With r2SCAN with half a core hole, we obtain for an O atom (of a hydroxyl; neighbours In at 2.09 Å (which has 5 O), In at 2.14 Å (6 O), In at 2.55 Å (6 O); H at 0.992 Å; 0.99 Å from the defect) at interstitial H (charge +1; as a hydroxyl; nearest metals In at 2.5 Å, In at 2.5 Å, In at 2.8 Å, In at 3.0 Å and In at 3.1 Å) in amorphous In-Ga oxide (In:Ga = 2:1) (1 eV broadening, energy scale calibrated to ZnO's measured peak) (remark: such values missed their lab check; a learned potential made the glass) an O K-edge onset energy (σ = 0.25 Mb) of 533.35 eV, an O K-edge absorption centroid position in the 528–548 eV window of 540.00 eV, an O K-edge NEXAFS peak position (1st of 2) of 534.8 eV and an energy of the 2nd of 2 peaks in the O K-edge XANES of 540.8 eV.
With LAK with a full core hole on r2SCAN geometries, we obtain for the O atom (of those within 4 Å) whose 1s level changes most at an O vacancy (charge +2) in indium zinc oxide (amorphous, 5 In per 1 Zn) (remark: such values missed their lab check; a learned potential made the glass; some sites aren't minima in HSE06; some sites include a lasting rearrangement of the glass) an O K-edge XANES onset at 0.25 Mb (mean of the 8 sites with 3 In and 1 Zn nearest neighbours, broadened by 1 eV, energy scale aligned to the measured ZnO peak) of 531.27 eV, an O K-edge onset for O bonded to 4 In (σ = 0.25 Mb, 1 eV broadening, calibrated to expt. ZnO peak, avg. of 13 sites) of 531.26 eV, a mean O K-edge centroid energy for 34 sites (528–548 eV window, 1 eV broadening, calibrated against the experimental ZnO peak) of 538.15 eV, a min E_centroid across 34 sites for O K-edge XAS (528–548 eV, 1 eV broadening, calibrated on the measured ZnO peak) of 537.57 eV, a centre of gravity of the oxygen K-edge X-ray absorption from 528 to 548 eV, with 1 eV broadening and the energy scale set by the measured ZnO peak, largest of 34 site values of 538.64 eV and a 1-standard-deviation spread in the center of gravity of the O K-edge absorption spectrum over 34 sites of 0.25 eV.